Relaxed structures from a DFT study of the ligand transfer F* + Hacac → acac* + HF, which hands acac to a top Hf atom (originally bonded to 6 F) on HfF4(-111)

They can include metastable forms and reference structures, such as a clean host or a free molecule. Learned potentials proposed many of the starting structures, and made any amorphous part.

A slab (C5F156H8Hf39O2), relaxed in r2SCAN+rVV10 with the first 69 atoms held:
210
Lattice="12.5099 0 0 -5.5877 14.193 0 0 0 30" pbc="T T F"
F 2.806 2.562 6
F 9.289 7.303 6.003
F 3.25 12.025 6.001
F 7.399 2.317 6.46
F 1.357 7.042 6.458
F 7.832 11.774 6.458
F 9.179 4.508 6.99
F 3.135 9.234 7.002
F -2.896 13.965 7
Hf 2.873 1.562 7.592
Hf 9.352 6.297 7.591
Hf 3.318 11.026 7.593
F 4.962 1.694 7.654
F -1.068 6.424 7.657
F 5.406 11.157 7.656
F 10.967 2.08 7.878
F 4.935 6.812 7.878
F -1.099 11.543 7.879
F 0.926 1.595 8.066
F 7.404 6.326 8.066
F 1.37 11.058 8.068
Hf 6.797 2.468 8.224
Hf 0.766 7.2 8.225
Hf 7.242 11.93 8.226
F 5.95 4.295 8.403
F -0.084 9.026 8.404
F 6.392 13.757 8.407
F 2.838 3.26 8.813
F 9.318 7.992 8.816
F 3.283 12.723 8.813
F 7.476 0.687 8.967
F 1.449 5.42 8.967
F 7.925 10.15 8.967
F 8.323 3.148 9.326
F 2.291 7.88 9.329
F -3.742 12.61 9.329
F 3.163 0.768 9.55
Hf 11.789 1.54 9.489
F 9.638 5.498 9.549
Hf 5.758 6.271 9.489
Hf -0.275 11.001 9.49
F 3.607 10.232 9.551
F 9.937 0.584 9.859
F 3.909 5.311 9.859
F -2.126 10.045 9.86
F 5.786 2.323 10.029
F 0.604 3.093 10.028
F -0.245 7.053 10.029
F 7.082 7.824 10.027
F 6.231 11.78 10.029
F 1.05 12.554 10.03
F 10.603 3.17 10.136
F 4.571 7.9 10.135
F -1.461 12.632 10.136
F 0.861 0.434 10.394
F 7.336 5.162 10.395
F 1.303 9.893 10.395
Hf 2.266 4.192 10.596
Hf 8.743 8.924 10.597
Hf 2.71 13.655 10.597
F 3.833 2.986 11.087
Hf 9.09 4.203 11.057
F -2.197 7.72 11.088
Hf 3.058 8.934 11.057
F 4.281 12.452 11.087
Hf -2.975 13.665 11.057
F 6.87 0.623 11.476
F 0.838 5.354 11.476
F 7.316 10.086 11.477
F 11.548 1.487 11.613
F 5.511 6.218 11.618
F -0.531 10.939 11.62
F 4.4 0.5 11.702
F -1.63 5.228 11.69
F 4.84 9.963 11.699
F 7.498 3.022 11.784
F 1.46 7.759 11.785
F -4.57 12.489 11.788
Hf 5.532 2.194 12.038
Hf -0.5 6.921 12.04
Hf 5.98 11.647 12.052
F 9.23 0.401 12.235
F 3.199 5.132 12.242
F 1.704 3.047 12.294
F 8.179 7.775 12.286
F -2.846 9.862 12.251
F 2.152 12.496 12.294
F 2.079 0.619 12.647
F 9.873 3.012 12.579
F 8.549 5.343 12.646
F 3.836 7.739 12.579
F -2.202 12.467 12.585
F 2.524 10.06 12.668
F 5.464 4.086 12.857
F -0.58 8.81 12.874
F 5.909 13.546 12.86
Hf 10.636 1.264 13.442
F 3.925 2.247 13.424
F -2.108 6.955 13.403
F 4.365 11.708 13.427
Hf 4.604 6.002 13.458
Hf -1.442 10.722 13.46
F 0.121 1.555 13.839
F 6.299 1.586 13.816
F 0.277 6.319 13.819
F 6.592 6.288 13.842
F 0.554 10.992 13.844
F 6.735 11.001 13.822
Hf 2.058 2.116 14.171
Hf 8.532 6.851 14.161
Hf 2.498 11.559 14.182
F 8.714 1.534 14.301
F 2.693 6.272 14.321
F -3.356 11.003 14.353
F 1.422 4.048 14.511
F 7.895 8.771 14.516
F 1.829 13.49 14.505
F 10.748 2.78 14.924
F 4.71 7.533 14.936
F -1.312 12.254 14.924
F 2.683 0.236 14.985
F 9.19 4.969 14.984
F 3.159 9.703 15.032
F 10.757 0.145 15.168
F 4.732 4.856 15.182
F -1.364 9.583 15.195
Hf 7.218 1.141 15.63
Hf 1.192 5.876 15.64
F 3.47 2.507 15.738
F -2.563 7.255 15.687
Hf 7.652 10.615 15.691
F 3.907 11.977 15.74
F 5.329 0.186 15.772
F -0.682 4.891 15.771
F 5.808 9.63 15.851
F 1.034 2.102 16.008
F 7.529 6.8 16.001
F 1.465 11.526 16.005
F 6.509 12.256 16.017
F 6.025 2.724 16.114
F -0.04 7.438 16.107
F 8.676 0.001 16.418
F 2.675 4.75 16.449
F 8.629 2.563 16.529
Hf 10.115 3.952 16.502
F 2.56 7.333 16.543
F -3.442 9.42 16.522
Hf -1.952 13.43 16.499
Hf 4.092 8.676 16.565
F -3.403 12.033 16.58
Hf 4.389 3.826 17.12
Hf -1.664 8.52 17.107
Hf 4.83 13.312 17.085
F 0.086 9.635 17.32
F 12.164 0.206 17.371
F 11.402 2.61 17.439
F 6.121 4.907 17.381
F 5.322 7.263 17.415
F -0.677 12.06 17.424
F 2.105 0.243 17.455
F 8.589 4.914 17.451
F 2.564 9.705 17.523
F 6.879 0.869 17.644
F 0.861 5.619 17.643
F 7.337 10.543 17.719
Hf 7.299 6.523 18.046
F 4.363 0.169 18.14
Hf 0.792 1.817 18.055
F 2.612 2.711 18.08
F -1.645 4.938 18.117
F 9.226 7.334 18.052
Hf 1.201 11.25 18.054
F 2.947 12.219 18.084
F 4.848 9.588 18.198
F 5.475 11.981 18.432
F 9.959 0.291 18.512
F -2.058 9.727 18.535
F 5.18 2.569 18.633
F 3.935 4.951 18.579
F -0.785 7.351 18.656
F 7.053 8.304 18.943
F 0.423 3.591 19.217
F 0.802 13.028 19.248
H -3.878 12.586 19.371
Hf 5.899 0.817 19.466
Hf -0.139 5.564 19.467
Hf 6.31 10.327 19.582
F 0.804 0.957 19.729
F 7.305 5.677 19.723
F 1.072 10.394 19.736
O 8.266 10.187 20.33
F 7.36 1.518 20.414
F 1.32 6.314 20.392
C -3.535 12.469 20.403
H 9.054 8.708 20.644
H -2.635 13.058 20.566
F 5.359 9.184 20.747
C -3.332 11.031 20.7
F 6.15 11.75 20.832
F 4.643 0.54 20.859
F -1.354 5.337 20.889
H -4.338 12.867 21.027
O -2.664 8.282 21.056
H 0.113 8.592 21.218
C -2.182 10.578 21.344
C -1.871 9.232 21.478
H -1.451 11.305 21.667
C -0.591 8.754 22.041
H -0.734 7.805 22.556
H -0.146 9.493 22.702

A slab (C5F156H8Hf39O2), relaxed in r2SCAN+rVV10 with the first 69 atoms held:
210
Lattice="12.5099 0 0 -5.5877 14.193 0 0 0 30" pbc="T T F"
F 2.806 2.562 6
F 9.289 7.303 6.003
F 3.25 12.025 6.001
F 7.399 2.317 6.46
F 1.357 7.042 6.458
F 7.832 11.774 6.458
F 9.179 4.508 6.99
F 3.135 9.234 7.002
F -2.896 13.965 7
Hf 2.873 1.562 7.592
Hf 9.352 6.297 7.591
Hf 3.318 11.026 7.593
F 4.962 1.694 7.654
F -1.068 6.424 7.657
F 5.406 11.157 7.656
F 10.967 2.08 7.878
F 4.935 6.812 7.878
F -1.099 11.543 7.879
F 0.926 1.595 8.066
F 7.404 6.326 8.066
F 1.37 11.058 8.068
Hf 6.797 2.468 8.224
Hf 0.766 7.2 8.225
Hf 7.242 11.93 8.226
F 5.95 4.295 8.403
F -0.084 9.026 8.404
F 6.392 13.757 8.407
F 2.838 3.26 8.813
F 9.318 7.992 8.816
F 3.283 12.723 8.813
F 7.476 0.687 8.967
F 1.449 5.42 8.967
F 7.925 10.15 8.967
F 8.323 3.148 9.326
F 2.291 7.88 9.329
F -3.742 12.61 9.329
F 3.163 0.768 9.55
Hf 11.789 1.54 9.489
F 9.638 5.498 9.549
Hf 5.758 6.271 9.489
Hf -0.275 11.001 9.49
F 3.607 10.232 9.551
F 9.937 0.584 9.859
F 3.909 5.311 9.859
F -2.126 10.045 9.86
F 5.786 2.323 10.029
F 0.604 3.093 10.028
F -0.245 7.053 10.029
F 7.082 7.824 10.027
F 6.231 11.78 10.029
F 1.05 12.554 10.03
F 10.603 3.17 10.136
F 4.571 7.9 10.135
F -1.461 12.632 10.136
F 0.861 0.434 10.394
F 7.336 5.162 10.395
F 1.303 9.893 10.395
Hf 2.266 4.192 10.596
Hf 8.743 8.924 10.597
Hf 2.71 13.655 10.597
F 3.833 2.986 11.087
Hf 9.09 4.203 11.057
F -2.197 7.72 11.088
Hf 3.058 8.934 11.057
F 4.281 12.452 11.087
Hf -2.975 13.665 11.057
F 6.87 0.623 11.476
F 0.838 5.354 11.476
F 7.316 10.086 11.477
F 11.549 1.491 11.614
F 5.513 6.22 11.618
F -0.53 10.938 11.618
F 4.4 0.501 11.702
F -1.63 5.229 11.693
F 4.84 9.964 11.702
F 7.5 3.021 11.785
F 1.458 7.76 11.786
F -4.57 12.489 11.786
Hf 5.534 2.193 12.039
Hf -0.501 6.921 12.041
Hf 5.978 11.65 12.047
F 9.23 0.406 12.234
F 3.199 5.13 12.241
F -2.842 9.86 12.247
F 1.703 3.049 12.296
F 8.181 7.777 12.293
F 2.153 12.51 12.305
F 2.081 0.62 12.648
F 9.874 3.014 12.583
F 8.553 5.346 12.645
F 3.832 7.738 12.575
F -2.201 12.466 12.582
F 2.521 10.07 12.659
F 5.467 4.084 12.854
F -0.576 8.811 12.875
F 5.91 13.549 12.851
Hf 10.637 1.266 13.441
F 3.928 2.247 13.426
F -2.107 6.961 13.413
F 4.368 11.711 13.433
Hf 4.605 6.001 13.455
Hf -1.438 10.719 13.46
F 0.122 1.555 13.84
F 6.302 1.575 13.817
F 0.276 6.32 13.822
F 6.596 6.278 13.845
F 0.555 11.011 13.838
F 6.743 11.02 13.815
Hf 2.06 2.118 14.169
Hf 8.533 6.848 14.171
Hf 2.499 11.556 14.183
F 8.717 1.532 14.309
F 2.692 6.27 14.32
F -3.35 10.996 14.339
F 1.429 4.049 14.518
F 7.885 8.771 14.518
F 1.849 13.492 14.54
F 10.747 2.774 14.93
F 4.71 7.531 14.919
F -1.32 12.256 14.922
F 2.684 0.241 14.99
F 9.189 4.967 14.979
F 3.152 9.702 15.012
F 10.762 0.128 15.158
F 4.729 4.85 15.174
F -1.335 9.593 15.2
Hf 7.22 1.14 15.638
Hf 1.192 5.885 15.644
F 3.463 2.514 15.74
F -2.572 7.255 15.708
Hf 7.652 10.605 15.667
F 3.903 11.977 15.75
F 5.323 0.184 15.783
F -0.682 4.89 15.774
F 5.785 9.639 15.803
F 1.028 2.108 16.005
F 7.518 6.809 16.008
F 1.47 11.516 16.006
F 6.491 12.237 16.036
F 6.021 2.718 16.105
F -0.045 7.436 16.119
F 8.715 0.045 16.452
F 8.614 2.581 16.534
Hf 10.113 3.958 16.502
F 2.682 4.766 16.46
F 2.551 7.343 16.535
Hf 4.096 8.68 16.549
F -3.412 9.449 16.494
Hf -1.96 13.417 16.503
F -3.434 12.042 16.56
Hf 4.394 3.829 17.113
Hf -1.669 8.539 17.135
Hf 4.843 13.297 17.078
F 12.163 0.206 17.351
F 11.392 2.596 17.438
F 6.13 4.902 17.358
F 8.6 4.943 17.445
F 5.303 7.244 17.385
F 0.103 9.621 17.357
F -0.674 12.052 17.413
F 2.103 0.249 17.454
F 2.585 9.723 17.501
F 6.873 0.86 17.647
F 0.858 5.615 17.648
F 7.31 10.454 17.672
Hf 0.792 1.818 18.04
F 2.609 2.71 18.083
F -1.643 4.915 18.126
Hf 7.276 6.528 18.057
F 9.158 7.388 18.069
Hf 1.207 11.246 18.062
F 2.954 12.237 18.087
F 4.353 0.148 18.155
F 4.87 9.569 18.177
F -2.055 9.739 18.55
F 5.504 11.976 18.464
F 10.008 0.226 18.575
F 5.196 2.565 18.619
F 3.956 4.939 18.59
F -0.82 7.328 18.666
F 6.899 8.251 19.044
F 0.419 3.577 19.213
F 0.778 13.019 19.266
Hf 5.872 0.806 19.47
Hf -0.136 5.56 19.472
Hf 6.366 10.31 19.56
F 0.78 0.948 19.719
F 7.283 5.615 19.698
F 1.21 10.408 19.746
F 8.125 10.206 20.273
F 7.398 1.38 20.418
F 1.352 6.218 20.412
H 3.95 13.207 20.459
F 5.195 9.518 20.822
O 6.421 11.981 20.849
F 4.605 0.718 20.873
F -1.356 5.271 20.882
H -4.477 12.346 21.267
C 4.259 12.805 21.43
H 3.92 11.769 21.49
C 5.74 12.857 21.502
O -3.918 13.028 21.714
H 2.047 1.456 22.137
H 3.794 13.405 22.209
C 6.421 13.836 22.229
C -4.702 13.914 22.268
H 11.439 0.401 22.745
C 1.613 0.83 22.923
H 2.447 0.437 23.505
H 0.959 1.434 23.544

A slab (C5F156H8Hf39O2), relaxed in r2SCAN+rVV10 with the first 69 atoms held:
210
Lattice="12.5099 0 0 -5.5877 14.193 0 0 0 30" pbc="T T F"
F 2.806 2.562 6
F 9.289 7.303 6.003
F 3.25 12.025 6.001
F 7.399 2.317 6.46
F 1.357 7.042 6.458
F 7.832 11.774 6.458
F 9.179 4.508 6.99
F 3.135 9.234 7.002
F -2.896 13.965 7
Hf 2.873 1.562 7.592
Hf 9.352 6.297 7.591
Hf 3.318 11.026 7.593
F 4.962 1.694 7.654
F -1.068 6.424 7.657
F 5.406 11.157 7.656
F 10.967 2.08 7.878
F 4.935 6.812 7.878
F -1.099 11.543 7.879
F 0.926 1.595 8.066
F 7.404 6.326 8.066
F 1.37 11.058 8.068
Hf 6.797 2.468 8.224
Hf 0.766 7.2 8.225
Hf 7.242 11.93 8.226
F 5.95 4.295 8.403
F -0.084 9.026 8.404
F 6.392 13.757 8.407
F 2.838 3.26 8.813
F 9.318 7.992 8.816
F 3.283 12.723 8.813
F 7.476 0.687 8.967
F 1.449 5.42 8.967
F 7.925 10.15 8.967
F 8.323 3.148 9.326
F 2.291 7.88 9.329
F -3.742 12.61 9.329
F 3.163 0.768 9.55
Hf 11.789 1.54 9.489
F 9.638 5.498 9.549
Hf 5.758 6.271 9.489
Hf -0.275 11.001 9.49
F 3.607 10.232 9.551
F 9.937 0.584 9.859
F 3.909 5.311 9.859
F -2.126 10.045 9.86
F 5.786 2.323 10.029
F 0.604 3.093 10.028
F -0.245 7.053 10.029
F 7.082 7.824 10.027
F 6.231 11.78 10.029
F 1.05 12.554 10.03
F 10.603 3.17 10.136
F 4.571 7.9 10.135
F -1.461 12.632 10.136
F 0.861 0.434 10.394
F 7.336 5.162 10.395
F 1.303 9.893 10.395
Hf 2.266 4.192 10.596
Hf 8.743 8.924 10.597
Hf 2.71 13.655 10.597
F 3.833 2.986 11.087
Hf 9.09 4.203 11.057
F -2.197 7.72 11.088
Hf 3.058 8.934 11.057
F 4.281 12.452 11.087
Hf -2.975 13.665 11.057
F 6.87 0.623 11.476
F 0.838 5.354 11.476
F 7.316 10.086 11.477
F 11.545 1.49 11.611
F 5.511 6.218 11.62
F -0.529 10.942 11.611
F 4.4 0.503 11.7
F -1.633 5.233 11.698
F 4.839 9.964 11.698
F 7.498 3.024 11.786
F 1.466 7.753 11.784
F -4.564 12.483 11.785
Hf 5.532 2.193 12.042
Hf -0.497 6.922 12.04
Hf 5.976 11.652 12.041
F 9.23 0.405 12.232
F 3.199 5.135 12.245
F -2.836 9.86 12.242
F 1.703 3.051 12.297
F 8.181 7.782 12.301
F 2.16 12.514 12.311
F 2.078 0.621 12.647
F 9.873 3.018 12.584
F 8.553 5.349 12.647
F 3.837 7.741 12.579
F -2.192 12.474 12.583
F 2.524 10.065 12.665
F 5.915 13.547 12.836
F 5.464 4.085 12.86
F -0.564 8.815 12.853
Hf 10.634 1.261 13.443
F 3.923 2.246 13.429
F -2.104 6.976 13.419
F 4.373 11.706 13.435
Hf 4.603 6.004 13.461
Hf -1.43 10.724 13.451
F 0.117 1.567 13.831
F 6.299 1.574 13.818
F 0.273 6.317 13.824
F 6.595 6.283 13.843
F 0.557 11.033 13.818
F 6.74 11.008 13.805
Hf 2.052 2.118 14.174
Hf 8.537 6.841 14.167
Hf 2.504 11.552 14.189
F 8.712 1.533 14.305
F 2.69 6.281 14.327
F -3.349 11 14.315
F 1.433 4.057 14.519
F 7.874 8.764 14.537
F 1.842 13.485 14.56
F 10.743 2.772 14.936
F 4.708 7.534 14.933
F -1.33 12.244 14.934
F 2.671 0.237 14.989
F 9.2 4.97 14.98
F 3.146 9.7 15.032
F 10.777 0.115 15.136
F 4.722 4.85 15.183
F -1.3 9.579 15.169
Hf 7.215 1.133 15.64
Hf 1.194 5.886 15.647
Hf 7.659 10.611 15.636
F 3.454 2.511 15.743
F -2.569 7.251 15.723
F 3.882 11.995 15.748
F 5.303 0.183 15.772
F -0.674 4.886 15.788
F 5.753 9.668 15.808
F 1.021 2.11 16.007
F 7.521 6.791 16.001
F 1.442 11.487 15.999
F 6.507 12.222 16.039
F 6.003 2.7 16.117
F -0.041 7.443 16.111
F 8.749 0.091 16.441
F -3.341 9.495 16.448
F 8.59 2.603 16.528
Hf 10.114 3.948 16.505
F 2.673 4.767 16.471
F 2.559 7.355 16.55
Hf -1.972 13.423 16.506
Hf 4.104 8.689 16.573
F -3.449 12.044 16.554
Hf 4.38 3.814 17.12
Hf -1.66 8.544 17.117
Hf 4.843 13.298 17.1
F 12.166 0.199 17.344
F 11.38 2.59 17.447
F 6.135 4.87 17.364
F 8.601 4.952 17.449
F 5.329 7.22 17.371
F 0.084 9.627 17.353
F -0.69 12.05 17.423
F 2.101 0.256 17.456
F 2.61 9.758 17.526
F 6.859 0.802 17.635
F 7.332 10.311 17.619
F 0.862 5.651 17.661
Hf 7.261 6.506 18.037
Hf 0.782 1.803 18.062
F 2.596 2.723 18.087
F -1.649 4.913 18.129
F 9.114 7.411 18.069
Hf 1.196 11.265 18.055
F 2.885 12.302 18.061
F 4.347 0.15 18.158
F 4.891 9.461 18.266
F 5.378 11.853 18.371
F 10.022 0.211 18.592
F 5.173 2.55 18.623
F 3.965 4.948 18.589
F -0.838 7.327 18.646
F -2.091 9.685 18.595
F 6.89 8.219 19.102
F 0.398 3.595 19.226
F 0.751 12.999 19.3
Hf 5.873 0.799 19.475
Hf -0.146 5.564 19.471
Hf 6.473 10.326 19.511
F 0.772 0.973 19.741
F 7.286 5.614 19.701
F 1.124 10.38 19.724
F 7.443 11.985 19.743
F 7.385 1.504 20.343
F 1.312 6.259 20.436
H -3.506 11.478 20.594
F -1.441 5.463 20.849
O 8.001 9.805 20.814
F 4.685 0.619 20.932
F 5.142 10.339 20.851
O -2.627 11.771 20.921
H 8.699 7.033 21.074
H -0.016 11.478 21.356
C 8.792 9.094 21.525
C -2.016 10.886 21.66
C 8.393 7.708 21.88
H 7.31 7.629 21.969
C -2.496 9.618 21.958
C -0.719 11.371 22.185
H -1.872 8.992 22.579
H -0.855 12.36 22.626
H 8.882 7.367 22.79
H -0.293 10.682 22.909

A slab (C5F155H7Hf39O2), relaxed in r2SCAN+rVV10 with the first 69 atoms held:
208
Lattice="12.5099 0 0 -5.5877 14.193 0 0 0 30" pbc="T T F"
F 2.806 2.562 6
F 9.289 7.303 6.003
F 3.25 12.025 6.001
F 7.399 2.317 6.46
F 1.357 7.042 6.458
F 7.832 11.774 6.458
F 9.179 4.508 6.99
F 3.135 9.234 7.002
F -2.896 13.965 7
Hf 2.873 1.562 7.592
Hf 9.352 6.297 7.591
Hf 3.318 11.026 7.593
F 4.962 1.694 7.654
F -1.068 6.424 7.657
F 5.406 11.157 7.656
F 10.967 2.08 7.878
F 4.935 6.812 7.878
F -1.099 11.543 7.879
F 0.926 1.595 8.066
F 7.404 6.326 8.066
F 1.37 11.058 8.068
Hf 6.797 2.468 8.224
Hf 0.766 7.2 8.225
Hf 7.242 11.93 8.226
F 5.95 4.295 8.403
F -0.084 9.026 8.404
F 6.392 13.757 8.407
F 2.838 3.26 8.813
F 9.318 7.992 8.816
F 3.283 12.723 8.813
F 7.476 0.687 8.967
F 1.449 5.42 8.967
F 7.925 10.15 8.967
F 8.323 3.148 9.326
F 2.291 7.88 9.329
F -3.742 12.61 9.329
F 3.163 0.768 9.55
Hf 11.789 1.54 9.489
F 9.638 5.498 9.549
Hf 5.758 6.271 9.489
Hf -0.275 11.001 9.49
F 3.607 10.232 9.551
F 9.937 0.584 9.859
F 3.909 5.311 9.859
F -2.126 10.045 9.86
F 5.786 2.323 10.029
F 0.604 3.093 10.028
F -0.245 7.053 10.029
F 7.082 7.824 10.027
F 6.231 11.78 10.029
F 1.05 12.554 10.03
F 10.603 3.17 10.136
F 4.571 7.9 10.135
F -1.461 12.632 10.136
F 0.861 0.434 10.394
F 7.336 5.162 10.395
F 1.303 9.893 10.395
Hf 2.266 4.192 10.596
Hf 8.743 8.924 10.597
Hf 2.71 13.655 10.597
F 3.833 2.986 11.087
Hf 9.09 4.203 11.057
F -2.197 7.72 11.088
Hf 3.058 8.934 11.057
F 4.281 12.452 11.087
Hf -2.975 13.665 11.057
F 6.87 0.623 11.476
F 0.838 5.354 11.476
F 7.316 10.086 11.477
F 11.547 1.486 11.615
F 5.512 6.219 11.619
F -0.529 10.942 11.618
F 4.4 0.501 11.702
F -1.631 5.23 11.695
F 4.841 9.963 11.7
F 7.498 3.023 11.785
F 1.459 7.759 11.785
F -4.57 12.488 11.788
Hf 5.533 2.194 12.039
Hf -0.5 6.922 12.04
Hf 5.978 11.649 12.048
F 9.23 0.401 12.237
F 3.2 5.13 12.242
F -2.843 9.861 12.247
F 1.703 3.048 12.296
F 8.18 7.776 12.291
F 2.152 12.502 12.298
F 2.079 0.62 12.647
F 9.873 3.011 12.581
F 8.552 5.346 12.646
F 3.832 7.737 12.575
F -2.2 12.468 12.583
F 2.524 10.065 12.664
F 5.465 4.084 12.858
F -0.575 8.813 12.868
F 5.91 13.546 12.857
Hf 10.636 1.262 13.445
F 3.926 2.247 13.426
F -2.107 6.965 13.414
F 4.367 11.709 13.429
Hf 4.604 6.002 13.456
Hf -1.438 10.721 13.456
F 0.12 1.553 13.84
F 6.301 1.58 13.816
F 0.275 6.319 13.82
F 6.595 6.282 13.843
F 0.556 11.002 13.84
F 6.737 11.011 13.82
Hf 2.057 2.117 14.169
Hf 8.532 6.848 14.167
Hf 2.499 11.56 14.181
F 8.716 1.535 14.308
F 2.691 6.27 14.319
F -3.354 11.003 14.337
F 1.423 4.048 14.515
F 7.894 8.772 14.516
F 1.844 13.494 14.522
F 10.747 2.777 14.928
F 4.708 7.539 14.919
F -1.317 12.251 14.924
F 2.685 0.239 14.985
F 9.187 4.967 14.98
F 3.157 9.707 15.024
F 10.756 0.132 15.166
F 4.729 4.857 15.181
F -1.351 9.58 15.186
Hf 7.219 1.141 15.636
Hf 1.191 5.881 15.64
F 3.463 2.511 15.741
F -2.571 7.247 15.711
Hf 7.658 10.612 15.671
F 3.904 11.979 15.744
F 5.328 0.182 15.773
F -0.682 4.89 15.774
F 5.809 9.627 15.838
F 1.028 2.103 16.008
F 7.517 6.808 16.005
F 1.466 11.525 16.002
F 6.495 12.232 16.043
F 6.017 2.72 16.107
F -0.048 7.436 16.11
F 8.694 0.024 16.442
F 8.618 2.578 16.533
Hf 10.113 3.956 16.502
F 2.674 4.758 16.455
F 2.55 7.34 16.534
F -3.414 9.442 16.496
Hf -1.956 13.425 16.5
Hf 4.092 8.678 16.556
F -3.422 12.041 16.562
Hf 4.387 3.826 17.119
Hf -1.665 8.535 17.116
Hf 4.83 13.297 17.097
F 0.091 9.632 17.316
F 12.159 0.201 17.361
F 11.394 2.6 17.438
F 6.129 4.894 17.375
F 8.597 4.94 17.447
F 5.294 7.235 17.384
F -0.676 12.057 17.417
F 2.104 0.248 17.452
F 2.568 9.709 17.517
F 6.874 0.876 17.643
F 0.858 5.625 17.647
F 7.36 10.488 17.704
Hf 0.787 1.812 18.048
F 4.361 0.162 18.141
F 2.599 2.717 18.083
F -1.644 4.923 18.122
Hf 7.275 6.524 18.05
F 9.158 7.389 18.07
Hf 1.205 11.249 18.054
F 2.959 12.217 18.084
F 4.858 9.573 18.182
F -2.051 9.746 18.54
F 5.489 11.959 18.461
F 9.983 0.251 18.555
F 5.175 2.566 18.63
F 3.943 4.955 18.579
F -0.816 7.341 18.655
F 6.891 8.267 19.003
F 0.405 3.581 19.225
F 0.805 13.03 19.241
Hf 5.887 0.812 19.472
Hf -0.137 5.565 19.468
Hf 6.372 10.317 19.549
F 0.786 0.938 19.722
F 7.293 5.648 19.712
F 1.065 10.398 19.73
F 7.371 1.482 20.414
F 1.341 6.251 20.404
O 8.19 9.959 20.408
O 6.574 11.979 20.732
F 5.201 9.56 20.822
H -1.666 9.816 20.802
F 4.635 0.587 20.871
F -1.389 5.386 20.869
C -3.589 10.507 21.318
H 12.314 0.189 21.692
C -2.338 9.783 21.663
C 7.384 12.374 21.651
H -2.569 8.73 21.837
C -3.945 11.697 21.948
C 6.964 13.587 22.4
H -1.843 10.209 22.532
H -3.295 12.098 22.71
H 6.044 13.355 22.943
H -4.783 13.922 23.098
